Computed values

scheelite-type ScVO4 (space group I41/a), (001) surface, 7.9 Å film | r2SCAN | surface energy: 0.71 J/m²
BaAuO2(11-20) surface (space group P63/mmc), 8.4 Å film | r2SCAN | surface energy: 0.43 J/m²